When amorphous Ti60C15N25 (melt-quenched) is calculated with DFT-PBEsol (remark: some light atoms bonded to each other; not fully relaxed; a learned potential made the glass), the shortest distance from C to the nearest C is 1.42 Å, the shortest distance from C to the nearest N is 2.45 Å, the shortest distance from C to the nearest Ti is 1.92 Å, the shortest distance from N to the nearest N is 2.51 Å, the shortest distance from N to the nearest Ti is 1.91 Å and the shortest distance from Ti to the nearest Ti is 2.45 Å.
We ran DFT-PBEsol on a-Ti30Al45C25 (from a melt-quench simulation) (remark: some light atoms bonded to each other; a learned potential made the glass) and found that its shortest distance from C to the nearest C is 1.37 Å, its shortest distance from C to the nearest Ti is 1.94 Å, its shortest distance from C to the nearest Al is 1.92 Å, its shortest distance from Ti to the nearest Ti is 2.70 Å, its shortest distance from Ti to the nearest Al is 2.51 Å and its shortest distance from Al to the nearest Al is 2.50 Å.